Simulation summary

* diamond cubic silicon (space group Fd-3m), defect pair of interstitial chromium and a substitutional aluminum atom, charge 0, spin 5/2, about C3v symmetry, nucleus: Si with 3 Si at 2.34 to 2.39 Å, 1 Al at 2.48 Å and 1 Cr at 2.73 Å, 2.73 Å from the atom with the most spin, mean of 3 alike: DD-PBE0 on HSE06 geometries spin density integrated over the atom's Voronoi cell 0.066 electrons